Computed values

Sc₄Ru₃Ge (R-3m) was studied in r²SCAN, where its absorption of a small sphere in water (400 to 700 nm) equals 14 μm²/μm³ and its absorption of a small sphere in water (700 to 1350 nm) equals 5.6 μm²/μm³.

La₂Pd₅Ga (I4mm) was studied in r²SCAN, where its states at the Fermi level equals 0.30 per eV per atom.

Recoil-free γ-ray resonance absorption by antimony-121 in V₂Ni₉Sb (P4/mmm) was studied in r²SCAN, where its isomer shift against InSb (Sb) equals 3.25 mm/s, its quadrupole coupling (Sb) equals -1.87 mm/s, its field gradient Vzz (Sb) equals 4.28 ×10²¹ V/m² and its field gradient's asymmetry (Sb) equals 0.00.

NbSb₃(PO₄)₆ (R3) was studied in r²SCAN, where its elastic constant (C11) equals 99.8 GPa, its elastic constant (C12) equals 41.2 GPa, its elastic constant (C13) equals 48.1 GPa, its elastic constant (C33) equals 87.8 GPa, its elastic constant (C44) equals 45.4 GPa and its elastic constant (C14) equals -14.3 GPa.

Ag4Au5Al (P4/mmm) was studied in r²SCAN, where its reflectance (450 nm) equals 64 %, its reflectance (550 nm) equals 83 %, its reflectance (633 nm) equals 84 % and its reflectance (650 nm) equals 83 %.

Within r²SCAN, ScZr₂Al (Cmcm) is found to have an interband ε2 (3 eV) of 16 and an interband ε2 (5 eV) of 6.4.

Sr5Pd2Bi5 (C2/m) was studied in r2SCAN+rVV10, where its shear modulus equals 22.6 GPa, its Young's modulus equals 57.6 GPa, its Poisson ratio equals 0.28, its density equals 7.43 g/cm³, its hydrostatic bulk modulus equals 41.3 GPa and its universal anisotropy index equals 0.38.

Within r²SCAN, SrLa₂Zn₂Ga₂ (R-3m) is found to have a nearest neighbours (Zn–Ga) of 2.61 Å, a nearest neighbours (La–Zn) of 3.12 Å and a nearest neighbours (Sr–Ga) of 3.47 Å.

Fr₅AgO₂Te (P4/mmm) was studied in r2SCAN+rVV10, where its field gradient Vzz (Ag) equals -27.4 ×10²¹ V/m², its field gradient's asymmetry (Ag) equals 0.00, its field gradient Vzz (O) equals 8.94 ×10²¹ V/m², its field gradient's asymmetry (O) equals 0.00, its quadrupole coupling size (O) equals 5.53 MHz and its highest NQR line (O) equals 1.66 MHz.

MnTe₂O₅ (P4₂/nbc) was studied in r2SCAN+U shifted to the HSE06 gap, where its refractive index at long wavelengths equals 2.00, its electronic permittivity equals 4.00, its refractive index at 589 nm equals 2.06, its birefringence at long wavelengths equals 0.154, its birefringence at 589 nm equals 0.173 and its Abbe number equals 26.

Within r²SCAN, Ca₄PdPt₃ (P4/mmm) (remark: metallic, and in good metals electrons carry most of the heat) is found to have a bulk over shear modulus of 2.75, a longitudinal sound speed of 3.63 km/s, a transverse sound speed of 1.80 km/s, a mean sound speed of 2.02 km/s, a Debye temperature of 218 K and a minimum lattice thermal conductivity of 0.53 W/(m K).

C₁₆H₁₃N₃ (P-1) was studied in r2SCAN+rVV10, where its elastic constant (C44) equals 6.6 GPa, its elastic constant (C55) equals 7.1 GPa, its elastic constant (C66) equals 4.2 GPa, its elastic constant (C14) equals -0.1 GPa, its elastic constant (C15) equals 1.1 GPa and its elastic constant (C16) equals 1.2 GPa.

Within r²SCAN, Sr₃Ca₁₂Zn (P4/mmm) is found to have a mean Bader charge (Sr) of 0.86 e, a mean Bader charge (Ca) of 0.02 e and a mean Bader charge (Zn) of -2.79 e.

CaLa₂Ni₈Pt (R-3m) was studied in r²SCAN, where its states at the Fermi level equals 0.58 per eV per atom.

Within HSE06, Cu₁₁Mg₄O₁₅ (Pm) is found to have a sizes of the largest moments within atomic spheres (Cu) of 0.74 μB and a sizes of the largest moments within atomic spheres (O) of 0.13 μB.

The 119Sn Mössbauer spectrum of SrAuSn2 (Cmcm) was studied in r²SCAN, where its mean isomer shift against CaSnO3 or SnO2 equals 2.05 mm/s.

Mg4Pd2PtAg (R-3m) was studied in r²SCAN, where its resistivity times mean free path along worst axis equals 10.4 ×10⁻¹⁶ Ω m².

Y₆Rh₂N (P2₁/c) was studied in r²SCAN, where its states at the Fermi level equals 0.79 per eV per atom.

Au₄Zn₃ (R-3) was studied in r²SCAN, where its plasma frequency equals 7.55 eV, its rms Fermi velocity equals 11.9 ×10⁵ m/s, its resistivity times mean free path equals 10.6 ×10⁻¹⁶ Ω m², its lowest plasma frequency equals 7.26 eV, its highest plasma frequency equals 7.69 eV and its resistivity times mean free path along best axis equals 10.3 ×10⁻¹⁶ Ω m².

Ca3MgSc3Te8 (R-3m) was studied in r2SCAN+rVV10 (remark: metallic, and in good metals electrons carry most of the heat), where its bulk over shear modulus equals 1.59, its longitudinal sound speed equals 4.23 km/s, its transverse sound speed equals 2.48 km/s, its mean sound speed equals 2.75 km/s, its Debye temperature equals 264 K and its minimum lattice thermal conductivity equals 0.53 W/(m K).

Within r²SCAN, Ru₄Rh₇Pt (P-1) is found to have a mean Bader charge (Ru) of 0.18 e, a mean Bader charge (Rh) of -0.05 e and a mean Bader charge (Pt) of -0.38 e.

Within r2SCAN+U, InW3O9 (P6mm) is found to have a plasma frequency of 3.39 eV, a rms Fermi velocity of 7.56 ×10⁵ m/s, a resistivity times mean free path of 32.4 ×10⁻¹⁶ Ω m², a lowest plasma frequency of 2.64 eV, a highest plasma frequency of 4.54 eV and a resistivity times mean free path along best axis of 18.5 ×10⁻¹⁶ Ω m².

Within r2SCAN+rVV10, Cu₂P₈Se₃I₂ (Pbcm) is found to have a mean Bader basin volume (Cu) of 15.0 Å³, a mean Bader basin volume (P) of 21.3 Å³, a mean Bader basin volume (Se) of 32.1 Å³ and a mean Bader basin volume (I) of 43.6 Å³.

CdMn2SnO6 (R3) was studied in HSE06, where its sizes of the largest moments within atomic spheres (Mn) equals 4.12 μB.

CsYMnTe₃ (Cmcm) was studied in r2SCAN+rVV10, where its magnetic moment equals 0.0 μB/atom.

CsHgRuCl₆ (P312) was studied in r2SCAN+rVV10, where its sizes of spin moments (with spin-orbit coupling, Ru) equals 0.70 μB.

W4Mo3 (I4/mmm) was studied in r²SCAN, where its plasma frequency equals 7.26 eV, its rms Fermi velocity equals 8.57 ×10⁵ m/s, its resistivity times mean free path equals 8.70 ×10⁻¹⁶ Ω m², its lowest plasma frequency equals 7.19 eV, its highest plasma frequency equals 7.38 eV and its resistivity times mean free path along best axis equals 8.25 ×10⁻¹⁶ Ω m².

Within r²SCAN, LaMg₄Zn (P-62m) is found to have a mean Bader basin volume (La) of 28.8 Å³, a mean Bader basin volume (Mg) of 18.1 Å³ and a mean Bader basin volume (Zn) of 42.3 Å³.

Nb2Ir9Cu (P4/mmm) was studied in r²SCAN, where its interband ε2 (3 eV) equals 30 and its interband ε2 (5 eV) equals 10.

Within r²SCAN, Y₂CoSe (Cmcm) is found to have a states at the Fermi level of 0.39 per eV per atom.

Y₄Sc₃ (C2/m) was studied in r²SCAN, where its magnetic moment equals 0.0 μB/atom.

Within r²SCAN, Y₄ScS₇ (Cm) is found to have a resistivity times mean free path along worst axis of 401 ×10⁻¹⁶ Ω m².